Crystal & System & Functional & Remark & Mean N-Nb ICOHP (added N bonded to 6 Nb, with at least one of those over 0.6 Å above it) [eV] & Mean N-Nb bond order ICOBI (added N bonded to 6 Nb, with at least one of those over 0.6 Å above it) \\
\hline
initially bare Nb(110), after adsorbing 13.0 N per nm² & 0.92 nm² cell & r2SCAN+rVV10 & a rebuilt layer, which a real surface needn't reach; from a provisional projection & -3.48 & 0.47 \\